Computed values

Q: What does hybrid DFT (HSE06) give for neutral Hf_{Cu} (13-fold site) in ordered Hf0.5Ti1.5Cu (space group P4mm, tetragonal) (24 atoms per supercell, pure elements as reference) (remark: doubtful: it includes the strain energy of another functional's geometry)?
A: The E_f is 2.6 eV.

Task: estimate the TPSS result for neutral V_{Si} (site 13 of 13) in Ge1 Si13 (space group Cm, monoclinic) (germanium-rich, 28 atoms/cell) (remark: doubtful: it includes the strain energy of another functional's geometry).
Answer: E_f 3.3 eV

Q: What does hybrid DFT (HSE06) give for neutral V_{Si} (site 2 of 4) in Ca1 Si8 Y3 (space group P-4m2, tetragonal) (48 atoms per supercell, pure elements as reference) (remark: doubtful: it includes the strain energy of another functional's geometry)?
A: The E_f is -0.2 eV.

Q: What does DFT (r2SCAN) give for neutral Cd_{i} in Ba1 Ca1 Cd1 Sb2 (space group Cmc21, orthorhombic) (30 atoms per supercell, pure elements as reference)?
A: The E_f is 1.2 eV.

Task: estimate the AM05 result for neutral V_{Ag} (site 3 of 3) in Ag5 Mg6 Sn1 (space group C2/m, monoclinic) (24 atoms per supercell, pure elements as reference) (remark: doubtful: it includes the strain energy of another functional's geometry).
Answer: E_f 0.7 eV

Q: What does vdW-DF3-opt2 give for a neutral Mo vacancy in Zr2MoCu (space group Fm-3m) (32-atom cell, from the pure elements) (remark: doubtful: it includes the strain energy of another functional's geometry)?
A: The E_f is 0.8 eV.

Q: What does r2SCAN+D3(BJ) give for neutral V_{Pt} in Hf2 Pt1 S6 (space group P-3m1, trigonal) (36 atoms per supercell, pure elements as reference)?
A: The E_f is 4.2 eV.

Q: What does SOGGA give for neutral V_{Ge} in Ge1 Pt1 Te1 (space group P213, cubic) (24 atoms per supercell, pure elements as reference) (remark: doubtful: it includes the strain energy of another functional's geometry)?
A: The E_f is 2.8 eV.

Task: estimate the mBEEF result for neutral V_{Pt} (site 2 of 3) in Al1 Pt5 (space group P4/mmm, tetragonal) (aluminum-rich, 54 atoms/cell) (remark: doubtful: it includes the strain energy of another functional's geometry).
Answer: E_f 1.2 eV

Q: What does DFT (r2SCAN) give for neutral V_{Pd} in Cu1 Fe1 Pd1 Pt1 (space group I-4m2, tetragonal) (32 atoms per supercell, pure elements as reference)?
A: The E_f is 1.8 eV.

Task: estimate the SevenNet-0 (machine-learned potential) result for a neutral Ca vacancy in BaCaMgAu2 (space group I-4m2) (25-atom cell, from the pure elements).
Answer: E_f 1.2 eV

Q: What does DFT (LDA) give for neutral V_{N} (site 4 of 6) in Al2 Ga3 In1 N6 (space group P3m1, trigonal) (36 atoms per supercell, pure elements as reference) (remark: doubtful: it includes the strain energy of another functional's geometry)?
A: The E_f is 4.4 eV.